Crystal; Space group; Case; Functional; Remark; ω_max(Γ) [cm⁻¹]
MoTe2; -; sheet; PET-MAD-S 1.6 (machine-learned potential); without LO-TO splitting; 289
Ga2Al3P5; I-4m2, no. 119; at 1.5 GPa; DFT-PBE; without LO-TO splitting; 467
V6FeAu; Pm-3, no. 200; -; SevenNet-l3i5 (machine-learned potential); without LO-TO splitting; 242
Pt2Al3; P-3m1, no. 164; -; DFT-PBE; without LO-TO splitting; 349
FePtPd3Ni3; P-4m2; -; SevenNet-0 (machine-learned potential); without LO-TO splitting; 211
MgZnAl4S8; F-43m; on the lattice of MgZnAl4Se8; DFT-PBEsol; without LO-TO splitting; 354
Ge3Sn3N8; P-6, no. 174; -; PET-OMAD-S (machine-learned potential); without LO-TO splitting; 831
In4PAs2Sb; R3m; -; PET-MAD-S 1.6 (machine-learned potential); without LO-TO splitting; 308